Relaxed structures from a DFT study of these cases:
- P on Ge's site with added H near the interface of pseudomorphic Si0.5Ge0.5 on Si(001)
- P on Ge's site near the interface of pseudomorphic Si0.5Ge0.5 on Si(001)

They can include metastable forms and reference structures, such as a clean host or a free molecule. Learned potentials proposed many of the starting structures, and made any amorphous part.

A periodic cell (Ge59HPSi180), relaxed in r2SCAN:
241
Lattice="12.174 0 0 0 12.174 0 0 0 33.1968" pbc="T T T"
Ge 7.907 0.596 0.703
Si 11.588 1.819 0.688
Si 3.043 3.024 0.742
Si 6.673 4.267 0.684
Ge 10.343 5.472 0.68
Ge 1.832 6.672 0.728
Si 5.463 7.965 0.7
Ge 9.116 9.162 0.713
Ge 0.626 10.312 0.713
Si 4.266 11.573 0.738
Ge 0.023 0.022 2.122
Si 3.652 1.209 2.122
Ge 7.25 2.454 2.119
Ge 10.995 3.629 2.111
Si 2.413 4.818 2.123
Ge 6.074 6.111 2.065
Ge 9.784 7.318 2.14
Si 1.227 8.498 2.135
Si 4.891 9.763 2.107
Si 8.48 10.962 2.136
Si 1.862 0.616 3.523
Si 5.444 1.794 3.526
Ge 9.126 3.044 3.53
Si 0.625 4.259 3.53
Ge 4.229 5.478 3.509
Ge 7.898 6.731 3.537
Si 11.633 7.881 3.527
Ge 3.056 9.15 3.519
Si 6.681 10.364 3.519
Ge 10.316 11.557 3.517
Si 6.081 -0.001 4.906
Ge 4.861 3.622 4.95
Si 0.023 6.067 4.897
Si 3.648 7.306 4.911
Si 7.284 8.565 4.906
Ge 10.99 9.702 4.914
Si 2.466 11.006 4.911
Ge 9.723 1.213 4.997
Ge 1.223 2.429 4.95
Ge 8.495 4.874 4.972
Si 7.85 0.619 6.332
Ge 1.844 6.663 6.319
Ge 5.474 7.906 6.3
Ge 9.119 9.093 6.33
Ge 0.642 10.422 6.336
Si 4.268 11.597 6.281
Si 11.574 1.817 6.379
Si 3.036 3.058 6.369
Si 6.684 4.222 6.359
Ge 10.392 5.481 6.353
Ge 3.662 1.216 7.743
Si 7.261 2.416 7.721
Si 10.993 3.63 7.727
Ge 1.206 8.53 7.736
Ge 4.853 9.781 7.706
Ge 8.549 10.993 7.729
Si 0.009 0.04 7.787
Si 2.463 4.852 7.752
Ge 6.083 6.052 7.761
Si 9.721 7.283 7.762
Si 5.484 1.864 9.149
Ge 9.129 3.019 9.077
Si 7.925 6.696 9.129
Si 10.382 11.552 9.147
Si 1.826 0.62 9.154
Ge 0.628 4.24 9.16
Si 4.246 5.443 9.158
Ge 11.531 7.91 9.176
Ge 3.035 9.155 9.181
Ge 6.701 10.372 9.155
Si 4.832 3.637 10.541
Ge 8.482 4.855 10.523
Si 2.404 11.003 10.536
Ge 6.103 0.063 10.58
Ge 9.701 1.18 10.554
Si 1.273 2.414 10.566
Si 0.043 6.085 10.559
Ge 3.662 7.268 10.582
Ge 7.312 8.499 10.566
Si 10.915 9.754 10.554
Ge 11.605 1.748 11.941
Ge 10.338 5.546 11.915
Ge 0.581 10.38 11.933
Si 7.918 0.623 12.024
Si 3.052 3.049 11.961
Ge 6.656 4.204 11.973
Si 1.824 6.648 11.968
Si 5.492 7.884 11.969
Si 9.125 9.177 11.957
Ge 4.212 11.605 11.954
H 0.328 4.163 12.246
P 11.312 3.772 13.134
Ge 1.221 8.497 13.335
Ge 4.888 9.728 13.338
Si 3.669 1.268 13.354
Si 7.4 2.445 13.403
Si 2.448 4.858 13.36
Ge 6.066 6.08 13.41
Ge 9.674 7.347 13.396
Si 8.562 10.977 13.356
Si 12.152 12.145 13.42
Ge 1.842 0.623 14.74
Si 9.281 3.126 14.657
Ge 5.515 1.843 14.767
Si 0.662 4.283 14.773
Si 4.225 5.455 14.792
Si 7.898 6.655 14.81
Ge 11.547 7.954 14.799
Ge 3.064 9.081 14.791
Ge 6.734 10.379 14.768
Si 10.343 11.56 14.775
Ge 9.719 1.266 16.116
Si 8.537 4.824 16.124
Si 6.088 0.01 16.188
Ge 1.197 2.453 16.195
Si 4.873 3.671 16.17
Ge 12.154 6.067 16.195
Si 3.655 7.25 16.19
Ge 7.308 8.495 16.193
Si 10.937 9.784 16.191
Ge 2.442 10.953 16.198
Si 7.901 0.615 17.543
Si 6.708 4.266 17.517
Si 11.533 1.821 17.572
Si 3.074 3.06 17.554
Si 10.295 5.454 17.556
Si 1.841 6.687 17.567
Si 5.45 7.894 17.567
Si 9.148 9.139 17.572
Si 0.579 10.354 17.566
Si 4.29 11.572 17.568
Si 12.162 0.005 18.927
Si 3.657 1.224 18.915
Si 7.297 2.443 18.9
Si 10.939 3.65 18.924
Si 2.442 4.866 18.928
Si 6.093 6.074 18.91
Si 9.739 7.298 18.916
Si 1.208 8.52 18.911
Si 4.866 9.733 18.92
Si 8.515 10.967 18.913
Si 1.825 0.613 20.273
Si 5.48 1.835 20.276
Si 9.116 3.041 20.281
Si 0.603 4.258 20.274
Si 4.27 5.475 20.282
Si 7.91 6.697 20.276
Si 11.564 7.902 20.278
Si 3.035 9.134 20.275
Si 6.695 10.344 20.277
Si 10.337 11.567 20.284
Si 6.084 0.001 21.633
Si 9.729 1.218 21.644
Si 1.213 2.434 21.638
Si 4.87 3.652 21.646
Si 8.517 4.871 21.639
Si 0.001 6.082 21.642
Si 3.651 7.306 21.635
Si 7.302 8.521 21.64
Si 10.95 9.734 21.635
Si 2.429 10.96 21.637
Si 7.906 0.606 23.002
Si 11.56 1.826 22.999
Si 3.039 3.044 22.999
Si 6.695 4.262 23.005
Si 10.345 5.476 23
Si 1.827 6.695 22.999
Si 5.475 7.914 22.999
Si 9.128 9.126 23.001
Si 0.602 10.349 22.996
Si 4.258 11.567 22.995
Si 12.168 0 24.36
Si 3.648 1.218 24.358
Si 7.302 2.433 24.363
Si 10.954 3.652 24.363
Si 2.433 4.87 24.361
Si 6.084 6.088 24.363
Si 9.738 7.301 24.362
Si 1.213 8.523 24.357
Si 4.866 9.741 24.357
Si 8.518 10.954 24.361
Si 1.822 0.611 25.718
Si 5.475 1.825 25.72
Si 9.129 3.04 25.724
Si 0.606 4.264 25.722
Si 4.258 5.476 25.722
Si 7.912 6.693 25.724
Si 11.563 7.914 25.723
Si 3.04 9.132 25.716
Si 6.691 10.345 25.72
Si 10.343 11.565 25.723
Si 9.738 1.216 27.087
Si 1.216 2.438 27.081
Si 4.869 3.65 27.083
Si 8.52 4.865 27.085
Si 12.172 6.09 27.086
Si 3.647 7.304 27.078
Si 7.301 8.519 27.083
Si 10.953 9.74 27.085
Si 2.433 10.959 27.076
Si 6.083 12.172 27.079
Si 7.906 0.607 28.443
Si 11.568 1.827 28.444
Si 3.043 3.045 28.443
Si 6.694 4.254 28.447
Si 10.345 5.477 28.446
Si 1.825 6.7 28.445
Si 5.473 7.906 28.437
Si 9.124 9.131 28.446
Si 0.61 10.353 28.439
Si 4.257 11.565 28.439
Si 0.011 0.003 29.805
Si 3.649 1.217 29.803
Si 7.298 2.427 29.812
Si 10.959 3.65 29.808
Si 2.438 4.874 29.805
Si 6.079 6.081 29.803
Si 9.729 7.302 29.805
Si 1.217 8.531 29.803
Si 4.866 9.734 29.792
Si 8.517 10.96 29.808
Si 1.836 0.606 31.177
Si 5.464 1.827 31.174
Si 9.13 3.036 31.164
Si 0.619 4.254 31.164
Si 4.259 5.479 31.177
Si 7.898 6.695 31.165
Si 11.56 7.918 31.153
Si 3.048 9.133 31.164
Si 6.683 10.348 31.159
Si 10.354 11.572 31.156
Si 9.766 1.22 32.527
Si 1.236 2.434 32.541
Si 4.846 3.648 32.546
Si 8.486 4.854 32.513
Si 0.005 6.091 32.496
Si 3.667 7.318 32.53
Si 7.278 8.523 32.52
Si 10.955 9.746 32.507
Si 2.471 10.957 32.537
Si 6.056 12.164 32.523

A periodic cell (Ge59HPSi180), relaxed in r2SCAN:
241
Lattice="12.174 0 0 0 12.174 0 0 0 33.1968" pbc="T T T"
Ge 7.909 0.595 0.702
Si 11.588 1.819 0.69
Si 3.043 3.023 0.745
Si 6.673 4.267 0.685
Ge 10.342 5.473 0.682
Ge 1.831 6.673 0.731
Si 5.46 7.968 0.7
Ge 9.112 9.163 0.714
Ge 0.627 10.312 0.712
Si 4.267 11.575 0.736
Ge 0.024 0.021 2.123
Si 3.65 1.207 2.125
Ge 7.252 2.452 2.117
Ge 10.995 3.63 2.112
Si 2.413 4.819 2.124
Ge 6.069 6.112 2.062
Ge 9.783 7.32 2.141
Si 1.228 8.501 2.138
Si 4.891 9.768 2.107
Si 8.475 10.961 2.138
Si 1.86 0.613 3.528
Si 5.448 1.791 3.523
Ge 9.125 3.043 3.531
Si 0.625 4.26 3.531
Ge 4.228 5.478 3.512
Ge 7.891 6.738 3.532
Si 11.633 7.886 3.529
Ge 3.058 9.161 3.52
Si 6.675 10.369 3.526
Ge 10.315 11.552 3.513
Si 6.067 0.003 4.918
Ge 4.864 3.616 4.946
Si 0.023 6.071 4.894
Si 3.654 7.318 4.905
Si 7.284 8.569 4.91
Ge 10.996 9.707 4.921
Si 2.46 11.006 4.927
Ge 9.724 1.206 4.991
Ge 1.222 2.429 4.95
Ge 8.486 4.88 4.961
Si 7.85 0.615 6.328
Ge 10.38 5.488 6.337
Ge 1.848 6.684 6.306
Ge 5.475 7.909 6.306
Ge 9.123 9.095 6.332
Si 4.249 11.619 6.304
Si 11.573 1.8 6.373
Si 3.044 3.047 6.363
Si 6.685 4.221 6.357
Ge 0.636 10.432 6.363
Si 7.262 2.411 7.716
Si 10.982 3.628 7.687
Si 2.482 4.866 7.706
Ge 4.842 9.787 7.705
Ge 8.552 10.994 7.732
Si 0.039 0.063 7.821
Ge 3.603 1.221 7.79
Ge 6.088 6.049 7.765
Si 9.728 7.285 7.763
Ge 1.193 8.525 7.753
Si 5.478 1.857 9.133
Ge 9.136 3.014 9.069
Ge 0.628 4.273 9.059
Si 7.937 6.691 9.132
Ge 6.698 10.366 9.148
Si 10.393 11.554 9.141
Si 4.241 5.448 9.15
Ge 11.523 7.883 9.21
Ge 3.021 9.184 9.186
Si 1.752 0.77 9.272
Si 4.856 3.635 10.522
Ge 8.523 4.852 10.526
Si 10.915 9.754 10.548
Si 2.377 11.057 10.511
Ge 6.091 0.055 10.57
Ge 9.707 1.176 10.552
Si 0.066 6.03 10.567
Ge 3.66 7.283 10.569
Ge 7.312 8.493 10.562
Si 1.168 2.729 10.783
H 0.702 4.034 11.719
Ge 6.671 4.219 11.95
Si 9.132 9.16 11.947
Ge 0.585 10.38 11.919
Ge 4.202 11.588 11.939
Si 7.92 0.594 12.002
Ge 11.556 1.769 12.015
Si 3.131 3.043 11.988
Ge 10.392 5.465 11.956
Si 1.834 6.644 11.957
Si 5.491 7.875 11.961
Si 2.423 4.838 13.334
Ge 1.222 8.495 13.321
Ge 4.884 9.718 13.327
Si 3.693 1.245 13.354
Si 7.359 2.42 13.357
P 10.951 3.639 13.405
Ge 6.037 6.065 13.407
Ge 9.689 7.319 13.376
Si 8.563 10.958 13.352
Si 12.154 12.13 13.422
Ge 1.852 0.613 14.733
Si 9.148 3.075 14.748
Si 0.596 4.25 14.705
Ge 5.516 1.831 14.786
Si 4.186 5.449 14.798
Si 7.888 6.66 14.784
Ge 11.549 7.949 14.789
Ge 3.063 9.074 14.784
Ge 6.73 10.372 14.759
Si 10.35 11.532 14.769
Ge 9.743 1.216 16.143
Si 8.528 4.867 16.149
Ge 1.201 2.457 16.166
Si 4.868 3.672 16.167
Ge 12.166 6.052 16.161
Si 3.658 7.252 16.193
Ge 7.311 8.493 16.187
Si 10.941 9.768 16.196
Ge 2.448 10.946 16.194
Si 6.096 12.17 16.194
Si 3.068 3.059 17.546
Si 6.699 4.257 17.521
Si 7.899 0.606 17.553
Si 11.558 1.824 17.573
Si 10.321 5.455 17.555
Si 1.841 6.677 17.557
Si 5.455 7.893 17.564
Si 9.15 9.13 17.57
Si 0.586 10.347 17.564
Si 4.292 11.567 17.568
Si 3.654 1.222 18.908
Si 7.3 2.439 18.905
Si 10.944 3.645 18.925
Si 2.444 4.862 18.924
Si 6.097 6.074 18.91
Si 9.745 7.295 18.917
Si 1.209 8.51 18.905
Si 4.871 9.729 18.92
Si 8.524 10.958 18.917
Si 12.17 12.172 18.925
Si 1.829 0.609 20.274
Si 5.477 1.832 20.273
Si 9.12 3.038 20.282
Si 0.608 4.255 20.275
Si 4.272 5.47 20.279
Si 7.915 6.692 20.276
Si 11.569 7.9 20.279
Si 3.037 9.126 20.27
Si 6.698 10.342 20.277
Si 10.344 11.565 20.284
Si 6.085 -0.001 21.631
Si 9.733 1.215 21.644
Si 1.215 2.43 21.638
Si 4.872 3.649 21.645
Si 8.52 4.868 21.641
Si 0.004 6.078 21.642
Si 3.656 7.302 21.632
Si 7.308 8.518 21.639
Si 10.956 9.732 21.636
Si 2.432 10.953 21.634
Si 7.907 0.604 23.001
Si 11.563 1.824 23
Si 3.041 3.041 22.999
Si 6.697 4.259 23.005
Si 10.349 5.473 23
Si 1.831 6.692 22.998
Si 5.479 7.911 22.997
Si 9.132 9.125 23.001
Si 0.606 10.346 22.997
Si 4.259 11.563 22.993
Si 3.65 1.214 24.357
Si 7.305 2.431 24.363
Si 10.957 3.649 24.363
Si 2.436 4.867 24.361
Si 6.087 6.087 24.362
Si 9.741 7.3 24.362
Si 1.217 8.519 24.357
Si 4.87 9.738 24.356
Si 8.52 10.952 24.36
Si 12.17 12.171 24.36
Si 1.824 0.61 25.718
Si 5.476 1.823 25.719
Si 9.131 3.039 25.724
Si 0.608 4.263 25.723
Si 4.261 5.475 25.722
Si 7.914 6.692 25.723
Si 11.566 7.912 25.723
Si 3.043 9.13 25.716
Si 6.693 10.343 25.72
Si 10.344 11.563 25.723
Si 9.739 1.215 27.088
Si 1.218 2.437 27.081
Si 4.871 3.648 27.082
Si 8.521 4.864 27.086
Si -0.001 6.088 27.087
Si 3.648 7.302 27.078
Si 7.303 8.518 27.082
Si 10.954 9.739 27.085
Si 2.434 10.957 27.076
Si 6.085 12.17 27.079
Si 7.908 0.606 28.443
Si 11.569 1.826 28.445
Si 3.045 3.045 28.443
Si 6.695 4.253 28.447
Si 10.347 5.476 28.447
Si 1.826 6.699 28.446
Si 5.474 7.905 28.437
Si 9.126 9.13 28.446
Si 0.611 10.352 28.438
Si 4.258 11.564 28.439
Si 0.012 0.003 29.805
Si 3.65 1.217 29.803
Si 7.299 2.426 29.811
Si 10.96 3.65 29.809
Si 2.439 4.873 29.806
Si 6.079 6.08 29.803
Si 9.73 7.301 29.806
Si 1.217 8.531 29.803
Si 4.867 9.733 29.792
Si 8.518 10.959 29.808
Si 1.837 0.606 31.177
Si 5.465 1.827 31.173
Si 9.131 3.035 31.165
Si 0.62 4.255 31.166
Si 4.259 5.479 31.179
Si 7.897 6.694 31.165
Si 11.56 7.918 31.154
Si 3.048 9.133 31.163
Si 6.683 10.347 31.158
Si 10.356 11.572 31.156
Si 9.767 1.219 32.527
Si 1.236 2.434 32.542
Si 4.846 3.647 32.547
Si 8.486 4.854 32.513
Si 0.005 6.092 32.498
Si 3.666 7.319 32.53
Si 7.276 8.522 32.52
Si 10.954 9.746 32.508
Si 2.472 10.958 32.536
Si 6.057 12.164 32.521

A periodic cell (Ge59HPSi180), relaxed in r2SCAN:
241
Lattice="12.174 0 0 0 12.174 0 0 0 33.1968" pbc="T T T"
Ge 7.904 0.599 0.703
Si 11.585 1.821 0.687
Si 3.038 3.024 0.743
Si 6.669 4.27 0.684
Ge 10.339 5.475 0.679
Ge 1.828 6.674 0.728
Si 5.459 7.967 0.701
Ge 9.111 9.166 0.714
Ge 0.623 10.313 0.711
Si 4.263 11.575 0.737
Ge 0.02 0.024 2.121
Si 3.645 1.209 2.124
Ge 7.245 2.457 2.118
Ge 10.991 3.632 2.11
Si 2.408 4.821 2.122
Ge 6.068 6.113 2.065
Ge 9.78 7.322 2.14
Si 1.222 8.501 2.135
Si 4.886 9.766 2.108
Si 8.474 10.966 2.138
Si 1.855 0.616 3.526
Si 5.438 1.798 3.525
Ge 9.121 3.048 3.529
Si 0.619 4.263 3.529
Ge 4.221 5.482 3.509
Ge 7.893 6.737 3.535
Si 11.628 7.886 3.528
Ge 3.05 9.155 3.519
Si 6.674 10.369 3.522
Ge 10.313 11.561 3.515
Si 6.069 0.006 4.909
Ge 1.217 2.433 4.949
Ge 4.853 3.625 4.948
Si 0.018 6.071 4.896
Si 3.641 7.312 4.91
Si 7.281 8.571 4.907
Ge 10.986 9.708 4.916
Si 2.456 11.005 4.919
Ge 9.72 1.216 4.994
Ge 8.49 4.88 4.968
Si 7.845 0.621 6.327
Ge 1.836 6.67 6.319
Ge 5.468 7.913 6.296
Ge 9.116 9.101 6.333
Si 4.253 11.61 6.288
Si 11.569 1.821 6.378
Si 3.028 3.063 6.37
Si 6.677 4.229 6.354
Ge 10.386 5.486 6.351
Ge 0.634 10.42 6.351
Si 7.254 2.419 7.708
Si 10.983 3.634 7.726
Si 2.46 4.861 7.749
Ge 4.846 9.79 7.701
Ge 8.542 11 7.731
Si 0 0.049 7.792
Ge 3.64 1.228 7.759
Ge 6.077 6.059 7.755
Si 9.717 7.287 7.763
Ge 1.194 8.523 7.755
Si 5.484 1.867 9.139
Ge 9.118 3.016 9.068
Si 7.917 6.704 9.124
Si 10.375 11.562 9.148
Si 1.797 0.643 9.183
Ge 0.623 4.25 9.152
Si 4.242 5.453 9.151
Ge 11.513 7.901 9.203
Ge 3.031 9.175 9.178
Ge 6.693 10.373 9.153
Si 4.832 3.639 10.52
Ge 8.492 4.862 10.504
Si 2.396 11.017 10.544
Ge 6.094 0.065 10.575
Ge 9.723 1.198 10.554
Si 1.256 2.459 10.597
Si 0.043 6.069 10.583
Ge 3.663 7.286 10.567
Ge 7.31 8.503 10.566
Si 10.913 9.767 10.558
Ge 6.652 4.226 11.947
Ge 10.332 5.509 11.947
Ge 0.572 10.407 11.941
Si 7.927 0.611 12
Ge 11.575 1.847 12
Si 3.064 3.082 11.959
Si 1.829 6.692 11.962
Si 5.488 7.894 11.967
Si 9.126 9.181 11.955
Ge 4.206 11.621 11.962
Si 2.478 4.913 13.325
Ge 1.201 8.521 13.347
Ge 4.883 9.735 13.339
Si 12.163 0.014 13.422
Si 3.642 1.281 13.361
Si 7.333 2.425 13.354
P 10.858 3.683 13.355
Ge 6.059 6.084 13.406
Ge 9.701 7.36 13.393
Si 8.562 10.978 13.356
H 1.012 2.705 13.574
Si 0.696 3.957 14.501
Si 9.111 3.092 14.736
Ge 1.848 0.608 14.779
Ge 5.491 1.835 14.775
Si 4.221 5.468 14.799
Si 7.904 6.674 14.787
Ge 11.566 7.904 14.83
Ge 3.067 9.067 14.791
Ge 6.734 10.381 14.765
Si 10.36 11.545 14.758
Ge 9.759 1.236 16.133
Ge 0.037 5.892 16.051
Si 6.092 0.007 16.19
Si 4.866 3.673 16.171
Si 8.538 4.882 16.158
Si 3.648 7.246 16.203
Ge 7.313 8.499 16.191
Si 10.953 9.768 16.182
Ge 2.457 10.929 16.205
Ge 1.242 2.437 16.254
Si 7.906 0.621 17.541
Si 6.703 4.265 17.517
Si 10.363 5.463 17.526
Si 1.803 6.648 17.521
Si 11.562 1.828 17.598
Si 3.097 3.061 17.596
Si 5.453 7.893 17.564
Si 9.16 9.138 17.564
Si 0.588 10.34 17.567
Si 4.299 11.565 17.575
Si 3.675 1.214 18.929
Si 7.304 2.445 18.902
Si 10.941 3.66 18.926
Si 2.448 4.879 18.931
Si 6.099 6.078 18.911
Si 9.757 7.288 18.898
Si 1.209 8.488 18.889
Si 4.876 9.729 18.924
Si 8.527 10.965 18.907
Si 12.169 12.164 18.93
Si 1.832 0.607 20.274
Si 5.494 1.828 20.285
Si 9.123 3.044 20.282
Si 0.611 4.256 20.273
Si 4.275 5.478 20.284
Si 7.926 6.695 20.266
Si 11.571 7.896 20.272
Si 3.032 9.121 20.26
Si 6.706 10.343 20.275
Si 10.344 11.562 20.286
Si 9.734 1.216 21.642
Si 1.218 2.431 21.636
Si 4.875 3.651 21.645
Si 8.52 4.872 21.639
Si 0.005 6.079 21.64
Si 3.659 7.308 21.635
Si 7.315 8.517 21.635
Si 10.956 9.727 21.633
Si 2.433 10.948 21.63
Si 6.096 12.169 21.638
Si 7.915 0.603 23.006
Si 11.565 1.824 22.998
Si 3.043 3.042 22.997
Si 6.699 4.262 23.004
Si 10.35 5.474 22.999
Si 1.832 6.693 22.996
Si 5.483 7.916 22.995
Si 9.135 9.123 23.001
Si 0.606 10.344 22.993
Si 4.261 11.561 22.99
Si 3.651 1.214 24.354
Si 7.306 2.432 24.362
Si 10.957 3.649 24.362
Si 2.436 4.868 24.359
Si 6.087 6.089 24.361
Si 9.741 7.298 24.363
Si 1.217 8.52 24.356
Si 4.872 9.739 24.356
Si 8.524 10.95 24.363
Si 12.171 12.17 24.357
Si 1.825 0.609 25.715
Si 5.476 1.823 25.717
Si 9.132 3.039 25.724
Si 0.608 4.263 25.721
Si 4.26 5.476 25.72
Si 7.914 6.692 25.724
Si 11.566 7.912 25.722
Si 3.043 9.13 25.714
Si 6.695 10.344 25.72
Si 10.347 11.562 25.724
Si 9.739 1.214 27.087
Si 1.217 2.437 27.079
Si 4.87 3.648 27.08
Si 8.52 4.864 27.085
Si 12.172 6.088 27.085
Si 3.647 7.303 27.077
Si 7.302 8.518 27.082
Si 10.955 9.738 27.085
Si 2.434 10.957 27.074
Si 6.085 12.172 27.078
Si 7.907 0.607 28.443
Si 11.568 1.827 28.443
Si 3.043 3.045 28.441
Si 6.694 4.254 28.446
Si 10.345 5.476 28.446
Si 1.825 6.7 28.445
Si 5.473 7.905 28.437
Si 9.124 9.131 28.446
Si 0.611 10.352 28.438
Si 4.257 11.565 28.438
Si 0.01 0.003 29.804
Si 3.648 1.217 29.801
Si 7.296 2.427 29.811
Si 10.958 3.65 29.807
Si 2.437 4.873 29.804
Si 6.077 6.08 29.802
Si 9.728 7.302 29.805
Si 1.216 8.531 29.803
Si 4.865 9.734 29.791
Si 8.516 10.96 29.807
Si 1.834 0.606 31.176
Si 5.463 1.827 31.173
Si 9.128 3.037 31.164
Si 0.617 4.255 31.163
Si 4.257 5.479 31.177
Si 7.895 6.696 31.165
Si 11.558 7.919 31.153
Si 3.047 9.134 31.163
Si 6.681 10.349 31.158
Si 10.353 11.573 31.155
Si 9.763 1.221 32.527
Si 1.233 2.435 32.54
Si 4.843 3.648 32.547
Si 8.482 4.856 32.513
Si 0.003 6.092 32.495
Si 3.664 7.319 32.53
Si 7.274 8.524 32.52
Si 10.951 9.747 32.506
Si 2.469 10.958 32.536
Si 6.053 12.165 32.522
